Computed values

## Sr2AgAuBi2 in P-4m2
r2SCAN+rVV10 results
density of states within about 0.4 eV of the Fermi level: 0.095 states/eV per atom

## Mg3AuZn8 in R3m
HSE results
density of states within about 0.4 eV of the Fermi level: 0.222 states/eV per atom